DFT results

r²SCAN+U+rVV10 gives monoclinic CoSn2O2F3 (space group P21/c) a volume of 14.2 Å³ per atom.